Computed values

hydroxylated α-Al2O3(0001), with 15.3 bridging OH per nm², reaction O-H* + (O)2Ta(NtBu)(NEt2)* → (O)3Ta(NtBu)* + HNEt2 (later ligand exchange; following O-H* + Ta(NtBu)(NEt2)3 → O-Ta(NtBu)(NEt2)2* + HNEt2 and then O-H* + O-Ta(NtBu)(NEt2)2* → (O)2Ta(NtBu)(NEt2)* + HNEt2; the grafted Ta is bonded to two O and one OH of the surface), 1.37 nm² cell / HSE06-D3(BJ)//r2SCAN+rVV10 (remark: not checked against measurements) / ΔE$_{rxn}$ (to separated products): 0.55 eV / reaction energy to the adsorbed products, before desorption: -0.45 eV / desorption energy of the gas-phase product: 0.99 eV
Cl-exchanged α-quartz SiO$_{2}$(0001) (9.7 geminal silanols per nm², 9.7 OH→Cl exchanges per nm²), one impact of a neutral 25 eV Ar atom, incident along the normal, aimed at a point 0.1 Å from the highest Si atom, on a line that passes 1.31 Å from Cl 1.5 Å above the top and 0.10 Å from Si at the top, slab at 0 K, depths below the host's highest atom, negative above it / r2SCAN molecular dynamics (remark: one trajectory, not a mean) / potential energy change at 36.6 fs: 8.48 eV / potential energy change at 50.6 fs: 10.69 eV / potential energy change at 65.7 fs: 12.70 eV / potential energy change at 83.2 fs: 12.92 eV / potential energy change at 101.2 fs: 15.60 eV / potential energy change at 143.2 fs: 13.31 eV
HfN (Fm-3m), dissolved Ir, rich limits set by the pure elements or spontaneous vacancies, ignoring other compounds / PBEsol on r2SCAN geometries (remark: not checked against measurements) / equilibrium E$_{a}$ for interstitial diffusion from the ground-state site, Hf-rich: 7.14 eV / equilibrium E$_{a}$ for interstitial diffusion from the ground-state site, N-rich: 7.51 eV
Si$_{2}$H$_{6}$* on Mo$_{3}$Si(110) (Si-terminated) with 5.9 I per nm² pre-adsorbed, 1.35 nm² cell / r2SCAN+rVV10//rev-vdW-DF2 (remark: the same calculation in rev-vdW-DF2 missed its lab check on clean surfaces; it may split as it lands) / adsorption energy E$_{ads}$ (negative = bound): -0.28 eV
Cl-terminated Si(100)-(2×1) (one Cl per dimer atom), etch step FNO(g) → F (held as an anion, near the surface but with no covalent bond to it) + NO (near the surface, with no covalent bond to it), with none of the surface's bonds parted, where the NO is held as a cation (the first reaction of FNO near the Si-Si back bond of (*Si)2(*SiCl)SiCl), 1.18 nm² cell / r2SCAN+rVV10 (remark: its k-points omit Γ, so the gap may be too wide) / slab valence band maximum (VBM) including surface states, relative to vacuum, before reaction: -6.21 eV / E$_{LUMO}$ (slab, before reaction, vs. vacuum): -4.71 eV
VSi$_{2}$ (vanadium disilicide) (P6$_{2}$22, hexagonal), C interstitial, most stable site, C next to 4 Si and 4 V, C taken from CH4 with release of H2 / r2SCAN meta-GGA (remark: not checked against measurements) / heat of solution without zero-point correction: 4.08 eV / E$_{sol}$ (with ZPE): 3.52 eV
surface-hydroxylated m-HfO$_{2}$(001) (7.6 OH_br/nm²), C atom (in C3H8HfN; bonded to 3 H and C) of the adsorbed product of the step O-H* + (O)2Hf(NEtMe)2* → (O)3Hf(NEtMe)* + HNEtMe (earlier: Hf(NEtMe)4 binds at O-H and loses NEtMe as HNEtMe, then the grafted group loses NEtMe as HNEtMe to another O-H), coverage 0.95 per nm² / HSE06 ΔSCF on r2SCAN+rVV10 geometries (remark: its lab check passed, but had no case like this; the product may have lower forms) / C 1s binding energy (referenced to the vacuum level of the adsorbate-free surface, calibrated to one measured line): 290.07 eV
monoclinic zirconium oxide (P2$_{1}$/c, monoclinic), Mg substituting for Zr complexed with N substituting for O, charge +2, spin 1/2, on the O site with 3 Zr at a mean 2.09 Å, about C1 symmetry, nucleus: Zr with 7 O at 2.04 to 2.47 Å, 3.54 Å from the atom with the most spin / r2SCAN on HSE06 geometries / ⁹¹Zr nuclear quadrupole coupling constant (NQCC): -47.6 MHz / net unpaired spin inside the atomic Voronoi polyhedron: 0.004 electrons
Ga-site vacancy close to the Al$_{2}$O$_{3}$/In$_{0.5}$Ga$_{0.5}$As(110) interface, 1.0 Å into the In0.5Ga0.5As from interface 1, the upper (110) face of In0.5Ga0.5As against Al2O3, at a site bonded to 3 As + 1 O / HSE06 hybrid DFT (remark: one site in one model; the defect moves or rebonds away from this site) / M$_{tot}$ (spin) for charge state +1: 0.00 Bohr magnetons / closest As–As distance across the vacancy at charge +1: 2.47 Å
Int-1 on the aqueous F⁻ pathway breaking the Si-N bond of the cluster Si(OH)$_{3}$-NHSiH$_{3}$ (model of silicon nitride), 4 further explicit waters, etchant at 1 mol/L, associative path; at this point: adduct / ωB97M-V/SMD//B3LYP-D4 / Wiberg index of the scissile Si–N bond to the leaving group: 0.75 / IAO atomic charge at the Si centre: 1.86 e / IAO charge on the leaving N: -1.19 e / Si-F Wiberg bond order (new bond): 0.46
the gas-phase dissociative ionization e⁻ + Zr(NCO)(NMe2)3 → Zr(NMe2)3 + NCO⁺ + 2 e⁻ / ωB97M-V//ωB97X-D3(BJ) (remark: not checked against measurements) / 0 K thermochemical limit for the reaction: 17.13 eV
F⁻-promoted Si–O bond hydrolysis of the SiO$_{2}$ cluster model Si(OSiH$_{3}$)$_{3}$-OH in water, 3 further explicit waters, etchant at 1 mol/L, associative path / ωB97M-V/SMD//B3LYP-D4 (remark: this method missed its lab check) / gas-phase electronic contribution to the activation free energy at 25 °C: -67.5 kJ mol⁻¹ / solvation contribution to the Gibbs free energy of activation (implicit solvent, 25 °C): 63.9 kJ mol⁻¹ / ZPE part of the Gibbs barrier (25 °C): 6.4 kJ mol⁻¹ / thermal contribution to the activation enthalpy (excluding zero-point energy) at 25 °C: -8.9 kJ mol⁻¹ / entropy correction (-TΔS) to the Gibbs activation energy at 25 °C: 78.4 kJ mol⁻¹
w-aluminium nitride, Fe substituting for Al, charge 0, spin 5/2, about C3v symmetry, nucleus: N with 4 Al at 1.89 to 1.90 Å, 3.07 Å from the atom with the most spin / r2SCAN on HSE06 geometries (remark: in a test radical the isotropic part was over 25% off the all-electron value) / isotropic ¹⁴N hfcc: 0.19 MHz / dipolar hyperfine coupling T of ¹⁴N (A∥ = A$_{iso}$ + 2T): 0.25 MHz
amorphous In-Ga mixed oxide with a molar In-to-Ga ratio of 2:1, O atom (neighbours In at 2.03 Å (which has 6 O), In at 2.07 Å (5 O), In at 2.15 Å (6 O); 2.72 Å from the defect) at an O vacancy holding one H (charge +1; as H on metal; the missing O was bonded to 2 In and 2 Ga; nearest metals Ga at 1.8 Å, Ga at 2.6 Å, In at 2.7 Å, Ga at 3.5 Å and Ga at 3.5 Å) / r2SCAN meta-GGA (remark: such values missed their lab check; a learned potential made the glass; includes a lasting rearrangement of the glass) / electric quadrupole coupling constant C_Q of the O-17 nucleus: 5.80 MHz / quadrupolar asymmetry: 0.42
V2N (P-31m), Rh on V's site / r2SCAN meta-GGA (remark: not checked against measurements) / solution energy of Rh relative to bulk Rh and bulk V: 2.33 eV
tetragonal rutile stannic oxide, N substituting for O complexed with N substituting for O, charge -1, spin 1/2, about Cs symmetry, nucleus: Sn with 1 N at 2.01 Å and 5 O at 2.09 to 2.10 Å, 3.57 Å from the atom with the most spin / DD-PBE0 on HSE06 geometries (remark: the isotropic part lacks core polarization) / isotropic ¹¹⁹Sn hyperfine coupling constant A$_{iso}$: 21.7 MHz / ¹¹⁹Sn dipolar hyperfine coupling T (A∥ = a$_{iso}$ + 2T): 0.63 MHz
amorphous La2Si2O7, one Ar atom, at one cell's bottleneck, in a ring of 3 La, 2 Si and 5 O atoms, centred 1.73 Å from the nearest atom of the undisturbed glass, closest contact Ar to La 2.68 Å / r2SCAN+rVV10 (remark: a learned potential made the glass; bonds of the glass change; one of the path's saddles is unconfirmed, so the barrier may be too low) / length of the diffusive jump over the energy barrier: 2.2 Å / max. net displacement of a matrix atom in the diffusion jump: 1.1 Å / single-hop migration barrier from the shallower site (coarser settings): 0.35 eV / E$_{m}$ of that single hop from its lower-energy site (coarser settings): 0.36 eV
polar orthorhombic (Pca21) HfO2 with Y on 12.5% of the cation sites and compensating vacancies on 3.12% of the O sites, with the dopants filling adjacent cation planes in turn, normal to the polar phase's b axis, stress-free, Hf28Y4O62 cell, single domain, axis 1 the long one and 3 along the polarization as counted from fluorite / r2SCAN+rVV10 (remark: not checked against measurements) / stiffness tensor element c$_{44}$: 82 GPa / stiffness tensor element c$_{55}$: 71 GPa / stiffness tensor element c$_{66}$: 107 GPa
rhombohedral bismuth(III) telluride (R$\bar{3}$m, rhombohedral), vanadium substituting for Bi / DD-RSH-CAM (remark: a further charge may be stable; this method missed its lab check) / highest stable charge state: 0.00 e / q$_{min}$ (lowest stable charge state): -1 e
gas-phase dissociative ionization e⁻ + Pt(CO)3(CNMe) → Pt(CO)2(CNMe)⁺ + CO + 2 e⁻, CNMe: methyl isocyanide / ωB97M-V//ωB97X-D3(BJ) (remark: not checked against measurements; far from the other functionals) / 0 K thermochemical limit for the reaction: 7.89 eV
amorphous mixed oxide of indium, gallium and zinc in the atomic proportions 1:2:1, Zn atom (bonded to 4 O; 3.85 Å from the defect) at an O vacancy holding two H (charge +2; as one H on metal and a hydroxyl; the missing O was bonded to 2 In, 1 Ga and 1 Zn; nearest metals Zn at 2.0 Å, In at 2.2 Å, In at 2.3 Å, Ga at 2.5 Å and In at 3.4 Å) / LAK on r2SCAN geometries (remark: such values missed their lab check; a learned potential made the glass) / C_Q (e²qQ/h) of ⁶⁷Zn: 15.0 MHz
the reaction NH3* → NH2* + H* on Mo(321) precovered with 14.4 NH per nm², 1.11 nm² cell / r2SCAN+rVV10//rev-vdW-DF2 (remark: the same calculation in rev-vdW-DF2 missed its lab check on clean surfaces' barriers; the search may have missed a lower arrangement of the layer; any barrier to entering the layer is left out) / E$_{TS}$ relative to the gas-phase reactant: -0.38 eV
Cl-covered Ge(110), reaction SiH4(g) + Cl* → SiH3* + HCl(g) (exchange with a surface group; the two bonds swap partners) at a surface Ge atom, 1.36 nm² cell / rev-vdW-DF2//r2SCAN+rVV10 (remark: not checked against measurements; includes the strain of a crowded layer) / E$_{ads}$ before reaction (negative = bound): -0.27 eV / reaction energy from separated reactants to separated products: -0.06 eV
N vacancy with 2 H atoms added near the interface between Al$_{2}$O$_{3}$ and GaN(0001), 1.5 Å into the GaN from interface 1, the Ga face, (0001), of GaN against Al2O3 / HSE06 hybrid DFT (remark: one site in one model; the passivant doesn't stay bonded at the defect; the defect moves or rebonds away from this site; its depth differs with its charge) / M$_{tot}$ (spin) for charge state +5: 0.00 Bohr magnetons
reaction Ir(acac)(CO)2* + O* → Ir(CO)2* + CH3C(O)2CHC(CH3)O* on Ir(111) precovered with 7.4 O per nm², 1.61 nm² cell, acac: acetylacetonate / harmonic transition-state theory on r2SCAN+rVV10//rev-vdW-DF2 (remark: the same calculation in rev-vdW-DF2 missed its lab check on clean surfaces' barriers; the barrier may be far too high, as the path may not begin at the reactant's lowest pose; the barrier may be too low, as DFT didn't follow the whole path; DFT didn't follow the whole path; may be too fast, as any rise to the separated fragments isn't counted) / log10 of the forward rate coefficient in s⁻¹ per surface site at 200 °C, for unit coverages of the reactants: -17.2 / log10 of the forward rate coefficient in s⁻¹ per surface site at 300 °C, for unit coverages of the reactants: -12.1 / log10 of the forward rate coefficient in s⁻¹ per surface site at 400 °C, for unit coverages of the reactants: -8.4
Nb$_{4}$N$_{3}$ (I4/mmm, tetragonal), H trapped at a vacancy of N, the lowest of the inequivalent N sites, H next to 6 Nb, including the vacancy's formation, H taken from H2 gas, removed N referred to the pure element / RPBE on rescaled r2SCAN geometries (remark: not checked against measurements; a site further from the vacancy may bind it more) / heat of solution without zero-point correction: 1.48 eV / zero-point-corrected dissolution energy (zero-point term from r²SCAN): 1.52 eV
the reaction Co(iPr-amd)2* → Co(iPr-amd)* + iPr-amd* on Si-terminated CoSi2(111) precovered with 5.4 Cl per nm², 1.49 nm² cell, iPr-amd: N,N'-diisopropylacetamidinate / rev-vdW-DF2 (remark: a lower path may have been missed) / Co-N separation at the saddle point for the dissociating bond: 2.77 Å / ν$_{imag}$ of the transition state (magnitude, slab frozen): 72 cm⁻¹ / transition-state net Bader charge of the adsorbate: 0.45 e / zero-point energy correction to the forward activation energy: -0.04 eV
the gas-phase ligand exchange ZrHF3 + AlH3 → ZrH2F2 + AlH2F / PBE0-D3(BJ)//ωB97X-D3(BJ) (remark: not checked against measurements) / enthalpy change from reactants to products at 298 K: 47.1 kJ mol⁻¹
gaseous Pt(CO)3(NMe3), name: tricarbonyl(trimethylamine)platinum / ωB97X-D3(BJ) / zero-point energy: 3.985 eV
amorphous mixed oxide of indium, gallium and zinc in the atomic proportions 2:1:3, O atom (bonded to 1 In and 2 Zn; to 1 In and 3 Zn without the defect; 3.09 Å from the defect) at an O vacancy holding two H (charge 0; as two H on metals; the missing O was bonded to 2 In and 2 Zn; nearest metals In at 2.2 Å, In at 2.2 Å, Zn at 2.4 Å, Zn at 3.1 Å and Zn at 3.1 Å) / r2SCAN meta-GGA (remark: such values missed their lab check; a learned potential made the glass) / electric quadrupole coupling constant C_Q of the O-17 nucleus: 5.07 MHz / quadrupolar asymmetry: 0.43
Zn_Al point defect close to the interface of amorphous Al$_{2}$O$_{3}$ on amorphous InGaZn$_{4}$O$_{7}$, 5.1 Å into the amorphous Al2O3 from interface 2, at a site bonded to 5 O / TASK (remark: one site in one model; includes a wider rearrangement of the stack; involves a charge at which the stack's own anions bond to each other; not converged with the cell's size; the same calculation in HSE06 missed its lab check) / ε(+1/-1) − E$_{VBM}$, a-InGaZn$_{4}$O$_{7}$: 0.54 eV
single tin adatom at an A-type step, with its square microfacet, on Co(0001) / transition-state theory on r2SCAN+rVV10 with RPBE's prefactor (remark: this method missed its lab check on barriers) / single-path rate of adatom descent at the step via the hopping mechanism at 25 °C: 26 s⁻¹ / single-path rate of adatom descent at the step via the hopping mechanism at 100 °C: 3200 s⁻¹ / single-path rate of adatom descent at the step via the hopping mechanism at 250 °C: 790000 s⁻¹ / single-path rate of adatom descent at the step via the hopping mechanism at 400 °C: 1.7e+07 s⁻¹